Calculated properties

transition-state theory on rev-vdW-DF2//r²SCAN+rVV10 gives the reaction HfCp(OMe)3 → Hf(C5H5)(OMe)2* + OMe* (HfCp(OMe)3 = (cyclopentadienyl)trimethoxohafnium) at a full inhibitor layer of (dimethylamino)trimethylsilane (bound by SiMe3(NMe2) → SiC5H14N* + ½ H2; 2.0 per nm²) on bare W(110) (1.48 nm² cell, gas at 10 Pa) (remark: not checked against measurements; a product has no bond to the surface, and might desorb; from a constrained structure, not a true saddle; its electronic state is in doubt; the inhibitors move aside, over an unknown barrier; the product can fall back, so it assumes a further step that takes 1 s; with estimated vibrations) a log10 of the net rate per site in s⁻¹ at 150 °C, ignoring competing reactions of -29.8, a log10 of the net rate per site in s⁻¹ at 250 °C, ignoring competing reactions of -27.7 and a log10 of the net rate per site in s⁻¹ at 350 °C, ignoring competing reactions of -26.3.

RPBE//rev-vdW-DF2 predicts that atomic carbon on the Si-terminated (011) face of IrSi (axes b < a < c) (surface cell area 1.57 nm²) (remark: not checked against measurements; the surface itself rearranges; lies above a mixture of thinner and denser layers in rev-vdW-DF2) has an E_form per adsorbate (mean, 7.6 nm⁻², reference states CH4(g), H2(g)) of 3.21 eV.

RPBE ΔSCF on r²SCAN+rVV10 geometries predicts that a Cl atom (in BCl2; bonded to B, and to Ni of the surface) of reacted BCl3 (split into BCl2 (on Ni and Si) and Cl (on Si)) on bare Pnma-NiSi(010) (shortest cell edge along b) (adsorption density 0.89 nm⁻²) (remark: its lab check passed, but had no case like this; the thin slab distorts; the surface is metastable, as it has a lower form; other products may be lower) has an E_B(Cl 2p3/2) (E_F = 0, calibrated to one experimental line) of 198.68 eV.

RPBE on rescaled r²SCAN geometries predicts that a freestanding 0.64 nm (001) film of titanium disilicide [Fddd] (a shortest and c longest, 3 atomic planes, 5.1 ordered O adatoms per nm² on the top side, I ∥ [1-10] at 300 K) (remark: not checked against measurements) has a ballistic conductance per width G/W at -0.2 eV relative to the Fermi level of 2.07 G₀/nm, a ballistic conductance per width G/W at -0.1 eV relative to the Fermi level of 1.83 G₀/nm, a ballistic conductance per width G/W at +0.1 eV relative to the Fermi level of 3.29 G₀/nm and a ballistic conductance per width G/W at +0.2 eV relative to the Fermi level of 3.95 G₀/nm.